DFT results

1. AlRhSc4 (F-43m, #216): DFT (r2SCAN) B0 82 GPa
2. w-BN (P63mc): DFT (r2SCAN) B0 392 GPa [experiment: bulk modulus 400 GPa (wurtzite, 300 K)]